PBE predicts that NaCuO (P4/mmm, tetragonal) (remark: doubtful) has a hole effective mass mh* harmonically averaged over directions of 1.825 m_e.

MACE-MPA-0 (machine-learned potential) gives Pb5STe4 (R3m) a volume of 44.2 Å3/atom.